We ran WC on HfZrN2 (C2/m, #12) and found that its density of states within about 0.4 eV of the Fermi level is 0.314 states/eV per atom.
When PdPtSi (P-62m, #189) is calculated with PBEsol (remark: doubtful), the density of states within about 0.4 eV of the Fermi level is 0.189 states/eV per atom.
We ran PBEsol on a Sn dopant on an Al site (Sn_Al) (next to 6 Al and 6 Cu) in η2-AlCu (1 of 15 replaced) and found that its density of states within about 0.4 eV of the Fermi level is 0.211 states/eV per atom.
When Sb substituting for Se (next to 3 Nb) in NbMoSe4 (P-6m2) (1 in 16) is calculated with GFN1-xTB (tight binding), the density of states within about 0.4 eV of the Fermi level is 0.644 states/eV per atom.
When Bi substituting for Nb (next to 2 S and 4 Se) in NbSSe (Pm) (8.33% Bi) is calculated with r2SCAN+D3(BJ), the density of states within about 0.4 eV of the Fermi level is 0.473 states/eV per atom.
When a Si dopant on a N site (Si_N) in GaAlNP (Pmm2, #25) (Si doping level: 25%) is calculated with r2SCAN+D3(BJ) (remark: doubtful: the average over energy may be far from the value at the Fermi level itself, and can even change the other way), the density of states within about 0.4 eV of the Fermi level is 0.151 states/eV per atom.
When BaSrSi4 (P2/m) is calculated with PBE, the density of states within about 0.4 eV of the Fermi level is 0.289 states/eV per atom.
When Ta2Mo2CN3 (P3m1) is calculated with WC, the density of states within about 0.4 eV of the Fermi level is 0.376 states/eV per atom.
We ran PBEsol on the neutral Ru vacancy (V_Ru) in CsCl-type TiRu (32-atom host supercell) and found that its density of states within about 0.4 eV of the Fermi level is 0.384 states/eV per atom.
When α-Ta2C (P-3m1) is calculated with SCAN, the density of states within about 0.4 eV of the Fermi level is 0.232 states/eV per atom.
When Ni8GeSi3 (Pm, #6) is calculated with r²SCAN, the density of states within about 0.4 eV of the Fermi level is 0.410 states/eV per atom.
We ran r2SCAN+SOC on HfZrTi2Si8 (Cm, #8) and found that its density of states within about 0.4 eV of the Fermi level is 0.256 states/eV per atom.
When γ-TiCu (P4/nmm) is calculated with PBE, the density of states within about 0.4 eV of the Fermi level is 0.622 states/eV per atom.
When the neutral Ga vacancy (V_Ga) (site 2 of 4) in In2Ga4AsSb5 (Pm, #6) (24-atom host supercell) is calculated with LDA, the density of states within about 0.4 eV of the Fermi level is 0.318 states/eV per atom.
When neutral antisite Ag on the Mg sublattice (Ag_Mg) in LiMg3Ag4 (Im-3m, #229) (32-atom host supercell) is calculated with PBE (remark: doubtful), the density of states within about 0.4 eV of the Fermi level is 0.296 states/eV per atom.
We ran PBE on hexagonal WC (P-6m2, #187) (-3% biaxial strain in the (0001) plane) and found that its density of states within about 0.4 eV of the Fermi level is 0.136 states/eV per atom.
We ran AM05 on an I dopant on a Te site (I_Te) in TeS3 (Im-3m, #229) (1 of 8 replaced) and found that its density of states within about 0.4 eV of the Fermi level is 0.617 states/eV per atom.
We ran PBEsol on an Al dopant on a Si site (Al_Si) (site 2 of 4) in PbSi2Ge3 (Cm, #8) (Al doping level: 12.5%) and found that its density of states within about 0.4 eV of the Fermi level is 0.146 states/eV per atom.
We ran AM05 on an Ag dopant on a Ti site (Ag_Ti) in HfTiSi2 (Pmc21, #26) (1 of 8 replaced) and found that its density of states within about 0.4 eV of the Fermi level is 0.416 states/eV per atom.
We ran PBEsol on the neutral Au vacancy (V_Au) (next to 4 Ag and 8 Au) in Ag3Au5 (I4/mmm, #139) (32-atom host supercell) and found that its density of states within about 0.4 eV of the Fermi level is 0.270 states/eV per atom.
When Sb substituting for Se in PdSe2 (Pa-3) (1 in 16) is calculated with SCAN, the density of states within about 0.4 eV of the Fermi level is 0.527 states/eV per atom.
When delafossite PtCoO2 is calculated with LDA, the density of states within about 0.4 eV of the Fermi level is 0.233 states/eV per atom.
We ran WC on the neutral Ti vacancy (V_Ti) in ZrTi3N4 (Pm-3m, #221) (32-atom host supercell) and found that its density of states within about 0.4 eV of the Fermi level is 0.404 states/eV per atom.
We ran r²SCAN on HfZr5N6 (P-1) and found that its density of states within about 0.4 eV of the Fermi level is 0.313 states/eV per atom.
We ran RPBE on FeCoB (Ima2) and found that its density of states within about 0.4 eV of the Fermi level is 0.778 states/eV per atom, its spin polarisation near the Fermi level is -32.31 % and its largest spin moment on one atom is 2.038 μB.
We ran PBE+D3 on PbGe5 (C2/m) and found that its density of states within about 0.4 eV of the Fermi level is 0.183 states/eV per atom, its shear modulus (Hill average) is 29.30 GPa and its Young's modulus (Hill average) is 72.40 GPa.
When a neutral H interstitial (H_i) in Pt3S2Se4 (P-3m1, #164) (36-atom host supercell) is calculated with PBE+D3(BJ), the density of states within about 0.4 eV of the Fermi level is 0.246 states/eV per atom.
When a B dopant on a N site (B_N) (next to 3 Mo and 3 W) in WMo3N4 (P-3m1, #164) (1 of 16 replaced) is calculated with LAK, the density of states within about 0.4 eV of the Fermi level is 0.343 states/eV per atom.
When a Li dopant on a Ga site (Li_Ga) in Ga2Al3 (C2/m, #12) (1 of 16 replaced) is calculated with PBE (remark: doubtful), the density of states within about 0.4 eV of the Fermi level is 0.371 states/eV per atom.
When WMoSi4 (Cmmm, #65) is calculated with PBEsol, the density of states within about 0.4 eV of the Fermi level is 0.115 states/eV per atom.
We ran PBEsol on a Sb dopant on a Si site (Sb_Si) in Sc4Ir7Si6 (Im-3m, #229) (1 of 12 replaced) and found that its density of states within about 0.4 eV of the Fermi level is 0.381 states/eV per atom.
When MAX-phase Ti2GaC is calculated with revPBE, the density of states within about 0.4 eV of the Fermi level is 0.374 states/eV per atom.